First-principles data

Crystal & Space group & System & Method & Remark & Result \\
\hline
GeBi4S7 & Cm, monoclinic & Bi-site Sb (Sb(Bi)) (site 2 of 4), 1 in 12 & DFT-HSE06 & - & calculated largest spacing between adjacent energy levels near the Fermi level 1.342 eV; calculated highest occupied to lowest unoccupied eigenvalue gap 1.342 eV \\
Sn3Ge5Se5Te3 & Cm & As substituting for Se (site 1 of 4), 1 in 10 & rVV10 & - & substitutional energy 1.40 eV \\
V2CrGaO6 & R3, rhombohedral & neutral vacant vanadium site (Va(V)) (site 2 of 2), 40-atom cell & r²SCAN+rVV10 & - & calculated largest spacing between adjacent energy levels near the Fermi level 0.387 eV; calculated highest occupied to lowest unoccupied eigenvalue gap 0.387 eV \\
Sn5BiSe6(010) & C2/m, monoclinic & 6.2 Å film & vdW-DF-C09 & doubtful & density of states within about 0.2 eV of the Fermi energy 0.259 states/eV per atom \\
VFeNiZn3 & I4/mmm, tetragonal & - & DFT-r2SCAN & doubtful & average volume per atom 12.8 Å³ per atom \\
Ta3V4Sn & P4/mmm & neutral Sn-on-V antisite, 32-atom cell, from the pure elements & PET-OMAD-S (machine-learned potential) & - & energy of formation 1.02 eV \\
ordered Hf0.5Zr0.5Si2 & P-1, triclinic & - & DFT-r2SCAN & - & average volume per atom 16.5 Å³ per atom \\
Sc6MoO12 & R-3, rhombohedral & Sc-site Sn (Sn(Sc)), 1 in 18 & DFT-r2SCAN & - & substitutional energy 5.75 eV \\
Cr4SbSe8 & R-3m, rhombohedral & neutral vacant Se site (Va(Se)) (3-fold site), 26-atom cell & DFT-r2SCAN & - & mean outward relaxation of the nearest neighbours around the defect 0.214 Å; largest host-atom relaxation distance 0.214 Å \\
YMn4Al8 & I4/mmm, tetragonal & neutral Y-on-Al antisite (Y(Al)) (12-fold site), 26-atom cell & DFT-PBEsol & - & density of states within about 0.4 eV of the Fermi energy 0.725 states/eV per atom \\
Au6Ag5Sn & - & (010) slab, about 9 Å thick ({11-20} on the underlying hexagonal axes), with Pd for the outermost Ag & DFT-PBEsol & - & mean nearest-neighbour distance 2.741 Å; out-of-plane distance between the outermost atoms 6.932 Å; shortest interatomic distance between a substituted site and the remainder of the film 2.652 Å \\
RhPd(11-20) & P3m1, trigonal & 6.8 Å film & rev-vdW-DF2 & - & calculated band gap 0.00 eV \\